Computed values

Q: What does r²SCAN+rVV10 give for a surface O atom (bonded to 6 La; 3.2 Å below the surface's top heavy atom; one of 2 alike) of La2O3(0001) (hexagonal, hydroxylated, 10.0 OH/nm²) (remark: one of several forms of this termination; the surface is metastable, as it has a lower form)?
A: The minimum bond distance r_min(O–La) is 2.44 angstrom and the longest O–La bond is 2.93 angstrom.

Q: What does CCSD(T)//ωB97X-D3(BJ) give for gaseous CoF4 (name: cobalt tetrafluoride) (remark: not checked against measurements; a ground state's spin is unsure)?
A: The adiabatic IP is 14.31 eV.

Task: estimate the r²SCAN-D4//ωB97X-D3(BJ) result for the gas-phase ion-pair formation e⁻ + SnCpMe3 → SnMe3⁺ + Cp⁻ + e⁻ (remark: not checked against measurements).
Answer: thermodynamic energy threshold E_thr at 0 K 6.97 eV

Q: What does HSE06-D3(BJ)//r²SCAN+rVV10 give for the etch step (*Si)2(*SiH)SiH + Br2(g) → (*Si)2SiHBr + *SiHBr (Br2 breaking the Si-Si dimer bond) on Si(100)-(2×1) passivated with one H per dimer atom (two per dimer) (1.18 nm² supercell) (remark: r2SCAN+rVV10 missed its lab check on barriers; a lower path may exist)?
A: The energy barrier from the adsorbed state is 0.55 eV, the relative energy of the transition state, with the separated reactants as zero is 0.12 eV, the transition-state energy relative to the final state, E_TS − E_FS is 2.87 eV and the overall activation barrier (maximum energy increase from any state to a subsequent one) is 0.55 eV.

Q: What does r²SCAN+rVV10 give for the reaction Ti* + 4 HCOOH(g) → Ti vacancy holding 4 H + Ti(HCOO)4(g) at a top Ti atom (originally bonded to 5 O) on bare anatase TiO2(101) (1.55 nm² supercell) (remark: this method missed its lab check on which materials etch; the last uptake includes an O atom's return to its site)?
A: The overall reaction energy per atom removed is -0.81 eV.

Q: What does PBEsol give for the band of the symmetric C-H stretch of CH2 bonded to two C (mixed with the symmetric C-H stretch of CH3 bonded to C; one mode per cell) at the reacting site after the step O-H* + Si(nPr)Cl3 → O-Si(nPr)Cl2* + HCl on (101) surface of α-cristobalite SiO2 with 4.9 Q³ silanols/nm² (1.6 nm² surface cell) (remark: the product may have lower forms)?
A: The average length of the stretching bonds is 1.106 angstrom.

Q: What does r²SCAN with half a core hole give for an O atom (of a hydroxyl; neighbours In at 2.13 Å (which has 5 O), In at 2.19 Å (6 O); H at 0.979 Å; 0.98 Å from the defect) at interstitial H (charge +1; as a hydroxyl; nearest metals Zn at 2.3 Å, In at 2.5 Å, In at 2.6 Å, Ga at 2.8 Å and Zn at 3.0 Å) in InGaZnO4 (amorphous) (remark: such values missed their lab check; a learned potential made the glass)?
A: The oxygen K-edge absorption threshold shift ΔE relative to the same atom in the absence of the defect is 1.92 eV and the O K-edge NEXAFS centroid shift referenced to the same atom without the defect is 1.40 eV.

Task: estimate the RPBE on rescaled r²SCAN geometries result for the Ti–Ti solute pair (both atoms on Mo lattice sites) in Mo (space group Im-3m) (108-site cell, d_pair = 4.47 Å, site-to-site distance 4.46 Å, 2 host neighbors in common) (remark: the same calculation in r2SCAN missed its lab check on indium's pairs in Cu and Ag).
Answer: E_bind (> 0 attractive, < 0 repulsive) -0.042 eV

Task: estimate the r2SCAN result for InAs (F-43m) with Mg on 1.56% of the In sites (2.8×10²⁰ cm⁻³) (periodic array of neutral dopants, at the undoped r2SCAN+rVV10 lattice, no spin-orbit coupling) (remark: not checked against measurements).
Answer: number of mobile holes per impurity atom 1

Task: estimate the r²SCAN on r²SCAN+rVV10 geometries result for one Cl2 molecule in phosphosilicate glass with one P to eight Si (modelled as Si32P4O74) (at one cell's bottleneck, in a ring of 9 Si and 9 O atoms, centred 1.74 Å from the nearest atom of the undisturbed glass, closest contact Cl to O 2.64 Å) (remark: not checked against measurements; the glass is a bond-switching model).
Answer: permeation energy barrier ΔE_perm (top of the easiest pathway through the glass, with the free gas as zero) 1.97 eV and diffusion activation energy E_D (maximum along the most favourable pathway through the glass, measured from the most stable site) 1.94 eV

Q: What does RPBE + harmonic transition-state theory on rescaled r²SCAN geometries and vibrations give for O migration by the interstitial mechanism in W (space group Im-3m) (under 1 bar of O2, as if the solution stayed dilute and no compound formed) (remark: the same calculation in r2SCAN missed its lab check on diffusivities)?
A: The log₁₀[Φ/(atoms m⁻¹ s⁻¹)] at 100 °C is -1.4, the log₁₀[Φ/(atoms m⁻¹ s⁻¹)] at 400 °C is 7.1 and the log₁₀[Φ/(atoms m⁻¹ s⁻¹)] at 800 °C is 11.1.

Task: estimate the B3LYP-D4/C-PCM result for F⁻-assisted hydrolysis of the Si–N bond in the silicon nitride cluster model Si(NHSiH3)2F-NHSiH3 in aqueous solution (plus 3 explicit H2O, etchant conc. 1 M, proceeding associatively) (remark: this method missed its lab check; ωB97M-V's Si-N barriers are far below those from measured etch rates).
Answer: Gibbs free energy rise ΔG (25 °C, between the two barrier-defining points of ωB97M-V) 66.6 kJ/mol